P₄Se₃TeY₄ in Cm / DFT-PBEsol / ΔE_mix vs. P21/m YPSe and P21/m YPTe: 24.59 meV atom⁻¹